Calculated properties

## Zn$_{2}$Ge$_{2}$AsP$_{3}$ (C2, monoclinic), temperature: 600 K
r2SCAN results
phononic part of the thermal conductivity for heat flow along the crystallographic a axis: 12 W/mK
κ$_{lat}$ (b axis): 12 W/mK
lattice thermal conductivity κ$_{l}$ in the c direction: 13 W/mK

## In3GeO6 (Cmc21)
HSE06 + SOC results
electrical conductivity per relaxation time σ/τ of the undoped material at room temperature: 220 ×10¹⁸ per Ω m s
electrical conductivity per relaxation time σ/τ of the undoped material at 600 K: 220 ×10¹⁸ per Ω m s
electrical conductivity per relaxation time σ/τ of the undoped material at 900 K: 220 ×10¹⁸ per Ω m s

## Zr3Pd4Bi2Sb2 (I-42m)
r2SCAN + SOC results
remark: The undoped crystal's own electrons and holes change the coefficient by 10 μV/K or more up to 10¹⁸ per cm³ at 600 K and up to 10¹⁹ at 900 K, and the second set's often at heavier doping and lower temperature too. Those values, of which some even have their sign reversed, hang on the gap, and on giving electrons and holes the same relaxation time. HSE06 gives these bands a gap of 0.58 eV
S (undoped, 300 K): -178 μV/K
S (undoped, 600 K): -54 μV/K
S (undoped, 900 K): -53 μV/K

## BiNiSbO$_{6}$ (P4$_{2}$nm, tetragonal)
r2SCAN+U results
formation enthalpy: -1.34 eV per atom

## MnSeS (R3m, rhombohedral), temperature: 600 K
r2SCAN+rVV10 results
lattice contribution to the thermal conductivity along a within one grain of size 100 nm: 12 W/mK
intragranular κ$_{lat}$ along the b axis (grain size 100 nm): 12 W/mK
c-axis κ$_{ph}$ within one 100 nm crystallite: 0.69 W/mK

## fairfieldite (Ca$_{2}$Mn(PO$_{4}$)$_{2}$·2H$_{2}$O)
r2SCAN+U results
root-mean-square displacement of hydrogen atoms along a at 298 K: 0.149 Å
√⟨u_b²⟩ of H at 298 K: 0.163 Å
rms displacement of H along c at 298 K: 0.142 Å
root-mean-square displacement of phosphorus atoms along a at 298 K: 0.069 Å
√⟨u_b²⟩ of P at 298 K: 0.076 Å
rms displacement of P along c at 298 K: 0.071 Å

## Ce$_{3}$AgSiS$_{7}$ (P6$_{3}$, hexagonal), temperature: 600 K
r2SCAN results
lattice thermal conductivity: 1.0 W/mK
isotopically pure lattice thermal conductivity: 1.1 W/mK
lattice thermal conductivity at a grain size of 100 nm: 0.90 W/mK
lattice thermal diffusivity α$_{L}$: 0.58 mm²/s
isochoric heat capacity per unit volume: 1.79 MJ/(m³ K)
heat-capacity-weighted anharmonic phonon linewidth as a percentage of frequency: 4.8

## Ba$_{2}$PtHfO$_{6}$ (Fm$\bar{3}$m, cubic), p-type carriers
r2SCAN + SOC results
max. power factor/τ (T = 300 K): 16 ×10¹⁰ W/(m K² s)
max. power factor/τ (T = 600 K): 29 ×10¹⁰ W/(m K² s)
max. power factor/τ (T = 900 K): 33 ×10¹⁰ W/(m K² s)